Computed values

When cubic perovskite CsO3Ta is calculated with r²SCAN, the volume is 13.9 Å³ per atom.